| crystal | theory | remark | Schottky barrier to the conduction band [eV] | Schottky barrier to the valence band [eV] |
|---|---|---|---|---|
| InBi on a β-Ga₂O₃ (001) substrate | r2SCAN with HSE06 band edges | this method failed its lab check | 1.32 | 2.86 |